Computed values

Task: estimate the AM05 result for TiNb2Cu [P4mm].
Answer: density of states within about 0.2 eV of the Fermi level 0.963 states/eV per atom and mean Fermi velocity 3.333 10⁵ m/s